1. Pd₅Ag₂Au₅ (space group P4̄m2), compare: elements: DFT-LDA LDA equilibrium volume 15.38 Å³ per atom, E_f (LDA) -0.103 eV/atom
2. RbK₄Li₂Te₂ (space group Pnma), compare: mixture: DFT-LDA LDA equilibrium volume 39.97 Å³ per atom, E_f (LDA) -0.719 eV/atom